r2SCAN run on Mg-Ir-Pt compound Mg4IrPt3 in P4/mmm finished: nearest-neighbour bond length d(Mg–Ir) = 2.67 Å, nearest-neighbour bond length d(Mg–Pt) = 2.70 Å
r2SCAN+rVV10 run on C13H16N6O in P-1 finished: nearest-neighbour bond length d(H–O) = 0.99 Å, nearest-neighbour bond length d(H–N) = 1.01 Å, nearest-neighbour bond length d(C–H) = 1.08 Å, nearest-neighbour bond length d(C–N) = 1.31 Å
r2SCAN run on Sr-Rh-Ag compound Sr4Rh2Ag in Cm finished: nearest-neighbour Rh–Rh distance = 2.51 Å, nearest-neighbour bond length d(Rh–Ag) = 2.68 Å, nearest-neighbour bond length d(Sr–Rh) = 2.93 Å, nearest-neighbour bond length d(Sr–Ag) = 3.18 Å
r2SCAN run on Ba2Zn3Ga4Sn in P-4m2 finished: nearest-neighbour bond length d(Zn–Ga) = 2.61 Å, nearest-neighbour bond length d(Ga–Sn) = 2.78 Å, nearest-neighbour bond length d(Ba–Ga) = 3.44 Å
r2SCAN run on MgZnAl4 in Cmc21 finished: nearest-neighbour Al–Al distance = 2.82 Å, nearest-neighbour bond length d(Zn–Al) = 2.82 Å, nearest-neighbour bond length d(Mg–Zn) = 2.84 Å
r2SCAN+rVV10 run on C16H13Br2NO in P21/m finished: nearest-neighbour bond length d(H–O) = 1.02 Å, nearest-neighbour bond length d(C–H) = 1.08 Å, nearest-neighbour bond length d(C–N) = 1.31 Å, nearest-neighbour bond length d(C–O) = 1.32 Å, nearest-neighbour C–C distance = 1.38 Å, nearest-neighbour bond length d(C–Br) = 1.89 Å
r2SCAN+rVV10 run on iron ruthenium antimonide (FeRuSb6) in C2/m finished: nearest-neighbour bond length d(Ru–Sb) = 2.60 Å, nearest-neighbour bond length d(Fe–Sb) = 2.62 Å
r2SCAN run on yttrium plutonium nitride (YPu3N4) in Cmmm finished: nearest-neighbour bond length d(Y–N) = 2.46 Å, nearest-neighbour bond length d(Pu–N) = 2.47 Å
r2SCAN run on Ca-Cu-In-Ga compound Ca2Cu3InGa4 in P-4m2 finished: nearest-neighbour bond length d(Cu–Ga) = 2.38 Å, nearest-neighbour bond length d(In–Ga) = 2.66 Å, nearest-neighbour bond length d(Ca–Ga) = 3.17 Å
r2SCAN run on Ba-Ni-Sn compound BaNiSn3 in Pmn21 finished: nearest-neighbour bond length d(Ni–Sn) = 2.45 Å, nearest-neighbour bond length d(Ba–Sn) = 3.35 Å
r2SCAN run on Zr-Ti-Rh-Bi compound ZrTiRh2Bi2 in Pm finished: nearest-neighbour bond length d(Rh–Bi) = 2.68 Å, nearest-neighbour bond length d(Ti–Rh) = 2.68 Å, nearest-neighbour bond length d(Zr–Rh) = 2.74 Å
r2SCAN+U run on strontium lanthanum iron oxide (SrLaFe2O6) in R32 finished: nearest-neighbour bond length d(Fe–O) = 1.96 Å, nearest-neighbour bond length d(La–O) = 2.48 Å, nearest-neighbour bond length d(Sr–O) = 2.55 Å